crystal; system; functional; remark; BE(Zr 3d5/2) relative to E_vac of the surface prior to adsorption (single-line experimental calibration) [eV]
hydroxylated monoclinic ZrO2(-111) surface (4.5 bridging OH/nm²); "surface Zr atom (bonded to 6 O, and to N of the adsorbate; 1.5 Å below the adsorbate-free surface's top heavy atom; one of 2 alike) beside intact adsorbed ZrCp(NMe2)3, coverage 0.75 per nm²"; HSE06 ΔSCF on r2SCAN+rVV10 geometries; "its lab check passed, but had no case like this; partly dissociated, with a bond stretched by over 18%; its calibration, in a metal, may not carry over; a bond of the surface opens; less sure for a transition metal in a compound"; 186.11